PBEsol predicts that the band of the rock of CH3 bonded to N (mixed with the antisymmetric N-C stretch of CH3 bonded to N; the 3rd highest in wavenumber of 3 such; 6 modes per cell) at the reacting site after the step Ge-O-H* + Hf(NMe2)4 → Ge-O-Hf(NMe2)3* + HNMe2 (earlier: GeCl4 binds at O-H and loses Cl as HCl, then H2O replaces the grafted group's Cl with OH, releasing HCl (three times)) on (101) surface of α-cristobalite SiO2 with 4.9 Q³ silanols/nm² (1.6 nm² per periodic cell) (remark: such values missed their lab check in r2SCAN+rVV10; the product may have lower forms) has a harmonic vibrational frequency (intensity-weighted average) of 1037 cm^-1.

r²SCAN with semicore states gives a Ga atom (bonded to 4 O at 1.84 to 1.92 Å) in amorphous InGaZnO4 quenched at 3 K/ps (defect-free, melt-quenched sample 6) (remark: such values missed their lab check; a learned potential made the glass) a C_Q (e²qQ/h) of ⁷¹Ga of 12.9 MHz.

LAK on r²SCAN geometries gives a Zn atom (bonded to 4 O; 3.53 Å from the defect) at an O vacancy holding one H (charge -1; as H on metal; the missing O was bonded to 4 Zn; nearest metals Zn at 1.9 Å, Zn at 2.0 Å, Zn at 2.1 Å, Zn at 2.2 Å and Zn at 3.4 Å) in amorphous oxide of Ga and Zn in the atomic ratio 1:5 (remark: such values missed their lab check; a learned potential made the glass; it may ionize in a larger cell; metals trap two of the electrons, and in HSE06 such forms are almost never as stable as charge +1) a ⁶⁷Zn C_Q of 10.1 MHz.

r2SCAN gives the recoil ejection of SiO3 from the surface of initially bare β-Si3N4(10-10), then modified (2 N replaced by 3 O: 6.0 per nm²) (kick along the outward normal to the group SiO3 as a whole with ligands that it shared with its neighbours, which has 1 Si-O and 3 O-Si bonds to the surface and whose Si lies 2.42 Å below the highest atom, 1.32 nm² cell at 0 K) a mean Bader charge on the bonded Si neighbors before the kick of 3.17 e.

r2SCAN gives a Ga atom (bonded to 5 O; 3.91 Å from the defect) at an O vacancy with one H 2.8 Å away (charge -1; as H on metal; the missing O was bonded to 3 Ga; the metals nearest to the vacant site are Ga at 1.5 Å, Ga at 1.7 Å, Ga at 2.2 Å, Ga at 3.2 Å and Ga at 3.3 Å) in amorphous oxide of In and Ga in the atomic ratio 1:5 (remark: such values missed their lab check; a learned potential made the glass; metals trap two of the electrons, and in HSE06 such forms are almost never as stable as charge +1) a C_Q (e²qQ/h) of ⁷¹Ga of 9.0 MHz and a η (EFG) of 0.57.

harmonic transition-state theory on RPBE//rev-vdW-DF2 predicts that the reaction Zr(MeCp)(CH3)* → Zr(MeCp)* + CH3* on Al-terminated D023-ZrAl3(110) has a log10 of the forward rate constant in s⁻¹ at 200 °C of 9.6, a log10 of the forward rate constant in s⁻¹ at 300 °C of 10.4, a log10 of the forward rate constant in s⁻¹ at 400 °C of 10.9 and a 300 °C reverse rate constant per site at unit coverages, log10(k/s⁻¹) of 6.2.

RPBE-D3(0) on r²SCAN+rVV10 geometries predicts that the system of one S atom and an unsupported graphene layer with one vacant C site (remark: barely checked against measurements) has an energy relative to an adatom on the pristine sheet, at its deepest site of -6.08 eV.

r2SCAN predicts that interstitial beryllium diffusion in MgO (path: the lowest for long-range travel, charge +2) (remark: not checked against measurements) has a lowest principal component of the activation elastic dipole tensor, transition state minus the orientation average of the ground state (positive if the crystal expands) of -6.5 eV, a middle eigenvalue of ΔP = P_saddle − ⟨P_ground state⟩, with ⟨ ⟩ the average over orientations (positive for lattice expansion) of 3.8 eV and a max. principal value of the migration dipole tensor, transition state minus orientational average of the ground state (> 0 for expansion) of 17.8 eV.

RPBE on rescaled rev-vdW-DF2 geometries predicts that outward diffusion of N at the Si-terminated NbSi2(10-12) surface (the most weakly bound atom of an adsorbed layer of 4.9 N atoms/nm² (5 per cell), with the others left on the surface, from its most stable site up to 2.15 Å deep to that on the surface) (remark: not checked against measurements) has a ZPE-uncorrected overall barrier of 0.49 eV.

HSE06 on r²SCAN geometries gives an O atom (bonded to 2 Ga and 1 Zn; 2.43 Å from the defect) at an O vacancy (charge +2; the missing O was bonded to 3 In and 1 Ga; nearest metals In at 2.2 Å, In at 2.3 Å, In at 2.5 Å, Ga at 2.6 Å and Ga at 3.1 Å) in amorphous 2:1:3 indium-gallium-zinc oxide (remark: such values missed their lab check; a learned potential made the glass) a C_Q(¹⁷O) of 4.78 MHz.

ωB97M-V/SMD//B3LYP-D4 predicts that the aqueous-phase water attack that cleaves the Si-C bond of a low-k carbon-doped oxide model (the SiF3-CH3 cluster) (1 further explicit water, in pure water, an alternative to the lowest path found, associative path) (remark: this method missed its lab check; a structure keeps a stray imaginary mode) has an overall free-energy barrier ΔG‡ (25 °C, largest climb from the reactants or any earlier minimum) of 164.2 kJ/mol.

transition-state theory on RPBE with r²SCAN+rVV10's prefactor predicts that a single Zr adatom on the Re(0001) surface (remark: the same calculation in r2SCAN+rVV10 missed its lab check on barriers) has a hopping rate per path in the easiest direction at 25 °C of 5.3e+08 s⁻¹, a hopping rate per path in the easiest direction at 100 °C of 2.8e+09 s⁻¹, a hopping rate per path in the easiest direction at 250 °C of 1.8e+10 s⁻¹ and a hopping rate per path in the easiest direction at 400 °C of 5.2e+10 s⁻¹.

HSE06 on r²SCAN+rVV10 geometries gives a free-standing HfO2 slab (parent phase: tetragonal P42/nmc, orientation: (100), cation layers: 8) (reference cell for hkl: 3.6 × 3.6 × 5.2 Å, O → NH substitutions per face: 1 per 37 Å²) (remark: this method missed its lab check; it may have no barrier to the lower form; sensitive to the arrangement of H; only metastable; the k-mesh can miss a band edge) an ionisation potential from the bulk valence band maximum averaged over the two faces of 7.16 eV.

r²SCAN ΔSCF predicts that Al on Si's site next to O on C's site in 4H-SiC in P63mc (4H polytype, charge -1, on the Si site with 4 C at 1.88 to 1.89 Å and the C site with 4 Si at 1.88 to 1.90 Å, atom: Si with 1 O at 1.75 Å and 3 C at 1.86 to 1.89 Å, 1.8 Å from the defect) (remark: such values missed their lab check; the frozen core may make Si's shifts 10 to 20% too large) has a silicon 2p core-electron binding energy minus its value at the same site in the defect-free lattice of 0.42 eV, a Si 2p XPS chemical shift vs. the mean of all silicon sites in the defect-free crystal of 0.41 eV, a Si 2p BE shift due to initial-state effects, relative to the same lattice site in the pristine bulk of 0.44 eV and a final-state term of the Si 2p CLS (referenced to the equivalent site in the defect-free bulk) of -0.02 eV.

ωB97X-D3(BJ) predicts that the gas-phase protolysis Rh(acac)(cod) + CH3CH(CH3)OH → Rh(CH3CH(CH3)O)(cod) + Hacac (Hacac: acetylacetone (enol), acac: acetylacetonate, cod: 1,5-cyclooctadiene) has a Rh–O bond distance (reacting bond, first reactant) of 2.05 Å, a BO_Mayer(Rh–O) of the reacting bond in reactant 1 of 0.70, an atomic charge of Rh in the first reactant from Hirshfeld population analysis of 0.34 e, a second reactant's reacting H–O bond length of 0.96 Å and a MBO of the reacting H–O bond in reactant 2 of 0.98.

LAK with a full core hole on r²SCAN geometries predicts that an O atom (of a hydroxyl; neighbours In at 2.16 Å (which has 6 O), In at 2.23 Å (5 O), In at 2.51 Å (6 O); H at 0.988 Å; 0.99 Å from the defect) at interstitial H (charge +1; as a hydroxyl; nearest metals Ga at 2.6 Å, In at 2.6 Å, In at 2.8 Å, In at 3.0 Å and In at 3.3 Å) in amorphous In-Ga-Zn oxide (In:Ga:Zn = 4:1:1) (1 eV broadening, energy scale calibrated to ZnO's measured peak) (remark: such values missed their lab check; a learned potential made the glass; the structure isn't a minimum in HSE06; includes a lasting rearrangement of the glass) has an oxygen K-edge XAS onset (0.25 Mb cross-section threshold) of 533.15 eV, an O K-edge XAS centroid (528–548 eV) of 539.23 eV, a X-ray absorption peak energy Ep (O K edge, 1st of 3 peaks) of 534.9 eV, an O K-edge photoabsorption peak location (no. 2 of 3) of 539.4 eV and a photon energy at the 3rd of 3 O K-edge absorption maxima of 546.6 eV.

r²SCAN+rVV10//rev-vdW-DF2 predicts that the reaction NiCp(NO)* → Ni(Cp)* + NO* on Al-terminated Ni2Al3(10-11) (remark: this method puts whole depositions too far uphill) has a reaction energy with each species adsorbed separately of -2.59 eV.

r²SCAN+rVV10//rev-vdW-DF2 gives the AlI2* + CuI* → AlI3* + Cu* reaction on the θ phase of CuAl2, (101) surface, Al/Cu-terminated (remark: the same calculation in rev-vdW-DF2 missed its lab check; a lower path, on which other bonds change too, may exist; only an estimate, as no saddle converged) an energy barrier measured from the isolated adsorbed reactants of 0.33 eV.

CCSD(T)//ωB97X-D3(BJ) predicts that the gas-phase dissociative ionization e⁻ + GeMe2(tBu) → GeMe(tBu) + CH3⁺ + 2 e⁻ (remark: not checked against measurements) has a thermodynamic energy threshold E_thr at 0 K of 11.95 eV.

r²SCAN+rVV10 with HSE06 band edges gives erbium at the aluminum position in Al4Sb3As in P-43m, #215 (ordered phase of the alloy, optimal growth conditions for incorporation, chemical potentials of -2.35 eV (Er) and 0 eV (Al) relative to their elemental references) (remark: the defect may not keep this charge in a larger cell; the guest's 4f shell is frozen; not checked against measurements) a formation energy in the -1 charge state with the Fermi level at the valence band maximum of 3.98 eV.

LAK ΔSCF on r²SCAN geometries gives an O atom (neighbours Ga at 1.80 Å (which has 4 O), Ga at 1.85 Å (4 O), In at 2.39 Å (6 O)) in amorphous oxide of In and Ga in the atomic ratio 1:2 (defect-free, melt-quenched sample 6) (remark: not checked against measurements; a learned potential made the glass) an O 1s core-level binding energy shift relative to the O average in the defect-free film of 0.15 eV.

r2SCAN gives an O atom (bonded to 2 Ga and 1 Zn; to 2 Ga and 2 Zn without the defect; 3.69 Å from the defect) at an O vacancy (charge +2; the missing O was bonded to 2 Ga and 1 Zn; nearest metals Zn at 2.1 Å, Ga at 2.1 Å, Ga at 2.5 Å, Ga at 3.1 Å and Ga at 3.7 Å) in amorphous oxide of Ga and Zn in the atomic ratio 1:1 (remark: such values missed their lab check; a learned potential made the glass; includes a lasting rearrangement of the glass; the sign means little, as η is near 1) a C_Q(¹⁷O) of 5.08 MHz and a η (EFG) of 0.91.

binary-encounter-Bethe (BEB) theory on G0W0 levels//ωB97X-D3(BJ) gives gaseous InH2I (name: dihydridoiodoindium) (remark: this method missed its lab check) a maximum total electron ionization cross section σ_max of 10.9 Å².

PBEsol on HSE06 geometries gives cadmium at the tin position in rutile SnO2 in P42/mnm, #136 (charge -1, spin 1/2, about C2h symmetry, nucleus: Sn with 6 O at 2.06 to 2.07 Å, 4.21 Å from the atom with the most spin, mean of 4 alike) an integrated spin magnetization in the atom's Voronoi volume of 0.000 electrons.